Computed values

a-GaZnO (Ga:Zn = 2:1), Ga atom (bonded to 4 O at 1.81 to 1.88 Å) (the higher in coupling of 2 such), quenched sample no. 5, free of defects by r2SCAN with semicore states (remark: such values missed their lab check; a learned potential made the glass; the sign means little, as η is near 1) => ⁷¹Ga QCC (C_Q) 15.3 MHz
a-InGaO (In:Ga = 1:5), Ga atom (bonded to 5 O; 3.86 Å from the defect) at an O vacancy holding one H (charge +1; as H on metal; the missing O was bonded to 1 In and 2 Ga; nearest metals Ga at 1.7 Å, In at 2.2 Å, Ga at 2.8 Å, Ga at 3.0 Å and Ga at 3.3 Å) by LAK on r2SCAN geometries (remark: such values missed their lab check; a learned potential made the glass; includes a lasting rearrangement of the glass; the sign means little, as η is near 1) => ⁷¹Ga QCC (C_Q) 10.4 MHz
non-crystalline Ga2O3, Ga atom (bonded to 5 O; 3.74 Å from the defect) at an O vacancy (charge +2; the missing O was bonded to 3 Ga; nearest metals Ga at 2.2 Å, Ga at 2.5 Å, Ga at 2.5 Å, Ga at 3.0 Å and Ga at 3.6 Å) by r2SCAN (remark: such values missed their lab check; a learned potential made the glass; the sign means little, as η is near 1) => ⁷¹Ga QCC (C_Q) -5.6 MHz, EFG asymmetry parameter η 0.93
a-GaZnO (Ga:Zn = 5:1), Ga atom (bonded to 4 O at 1.82 to 1.88 Å) (the higher in coupling of 2 such), quenched sample no. 5, free of defects by r2SCAN with semicore states (remark: such values missed their lab check; a learned potential made the glass) => ⁷¹Ga QCC (C_Q) 11.3 MHz
a-GaZnO (Ga:Zn = 1:1), Ga atom (bonded to 4 O; 2.16 Å from the defect) at an O vacancy (charge +2; the missing O was bonded to 2 Ga and 1 Zn; nearest metals Zn at 1.6 Å, Ga at 2.2 Å, Ga at 2.6 Å, Zn at 3.2 Å and Ga at 3.3 Å) by HSE06 on r2SCAN geometries (remark: such values missed their lab check; a learned potential made the glass; includes a lasting rearrangement of the glass) => ⁷¹Ga QCC (C_Q) 21.9 MHz
amorphous In-Ga-Zn-O (In:Ga:Zn = 1:4:1), Ga atom (bonded to 4 O; 3.80 Å from the defect) at an O vacancy (charge 0; the missing O was bonded to 3 Ga; nearest metals Ga at 1.5 Å, Ga at 1.7 Å, Ga at 2.5 Å, Ga at 3.3 Å and Ga at 3.5 Å) by HSE06 on r2SCAN geometries (remark: such values missed their lab check; a learned potential made the glass) => ⁷¹Ga QCC (C_Q) -14.1 MHz
amorphous In-Ga oxide (In:Ga = 1:2), Ga atom (bonded to 4 O; 3.01 Å from the defect) at interstitial H (charge -1; as H on metal; nearest metals Ga at 1.5 Å, Ga at 2.5 Å, Ga at 3.0 Å, Ga at 3.1 Å and Ga at 3.3 Å) by LAK on r2SCAN geometries (remark: such values missed their lab check; a learned potential made the glass; usually not the lowest form at this charge; the sign means little, as η is near 1) => ⁷¹Ga QCC (C_Q) 20.4 MHz
amorphous In-Ga-Zn-O (In:Ga:Zn = 2:3:1), Ga atom (bonded to 5 O at 1.89 to 2.01 Å), quenched sample no. 6, free of defects by r2SCAN with semicore states (remark: such values missed their lab check; a learned potential made the glass) => ⁷¹Ga QCC (C_Q) -6.4 MHz
amorphous In-Ga-Zn oxide (In:Ga:Zn = 1:3:6), Ga atom (bonded to 4 O at 1.81 to 1.90 Å), defect-free, quenched sample 5 by r2SCAN with semicore states (remark: such values missed their lab check; a learned potential made the glass) => ⁷¹Ga QCC (C_Q) -11.5 MHz